Calculated properties

When C on N's site next to Si on Al's site in wurtzite AlN (P63mc) (charge +1, spin 1/2, about Cs symmetry, nucleus: Si with 3 N at 1.78 Å and 1 C at 1.82 Å, part of the defect, 1.82 Å from the atom with the most spin) is calculated with r2SCAN on HSE06 geometries, the atomic spin population (Voronoi partitioning) is 0.002 electrons.
We ran DFT-HSE06 on C-site Cl neighboring a C antisite on the Si site (ClC–CSi) in 4H-silicon carbide (P6_3mc) (in its lowest form at each charge) (remark: its two charges lie on unlike sites or axes; not checked against measurements) and found that its (+3/+2) charge transition level above the VBM at -1.5% hydrostatic volume change is 0.900 eV, its (+3/+2) charge transition level above the VBM at +1.5% hydrostatic volume change is 0.891 eV, its ε(+3/+2) − E_VBM at -2% biaxial (001) strain is 0.835 eV, its ε(+3/+2) − E_VBM at +2% biaxial (001) strain is 0.783 eV, its thermodynamic transition level (+3/+2) relative to the valence band maximum, uniaxial stress along [100] giving -1% strain, energetically preferred orientation is 0.817 eV and its thermodynamic transition level (+3/+2) relative to the valence band maximum, uniaxial stress along [100] giving +1% strain, energetically preferred orientation is 0.848 eV.